## Mg3Pd4Al2 (P-3m1), neutral antisite aluminum on the palladium sublattice (8-fold site), 36-atom supercell, elemental reference states
r²SCAN+SOC results
remark: doubtful: it includes the strain energy of another functional's geometry
formation energy: 1.4 eV

## CrZn4 (I4/m), (110) surface, 4.2 Å film
HSE06 results
net magnetic moment: 0.7 μB/atom

## mitrofanovite Pt3Te4 (R-3m), rhenium replacing platinum (next to 3 Pt and 3 Te), 1/12 substitution
PBEsol results
substitution energy: 2.4 eV

## aluminium antimonide, rhenium replacing aluminum, 1/16 substitution
MACE-MPA-0 (machine-learned potential) results
substitution energy: 3.2 eV

## LaNiSb (P63/mmc), silicon replacing antimony, 1/8 substitution
r2SCAN results
density of states within about 0.4 eV of the Fermi level: 0.543 states/eV per atom

## LaScTiIr2 (I-4m2)
AM05 results
density of states within about 0.4 eV of the Fermi level: 0.911 states/eV per atom

## Cs5Nb2S4Cl9 (Immm), tungsten replacing niobium, 1/4 substitution
r2SCAN results
net spin moment of the cell: 1 μB
largest spin moment on one atom: 0.168 μB

## Hg3As2Cl2 (P-1)
HSE06+D3 results
remark: doubtful: two programs disagree under rev-vdW-DF2
lattice constant a: 4.444 Å